Computed values

Compound	Functional	Product Cu-Cl distance for the bond that was broken [Å]	Cu–Cl Mayer bond order in the product (broken bond)	r(Cu–Si) for the bond formed in the product [Å]	Mayer bond order of the new Cu-Si bond in the product	r(Si–Cl) for the bond formed in the product [Å]	Mayer bond order of the new Si-Cl bond in the product
gas-phase insertion pathway from CuCl + SiF2 to Cu(SiClF2)	ωB97X-D3(BJ)	3.59	0.04	2.24	1.05	2.06	1.14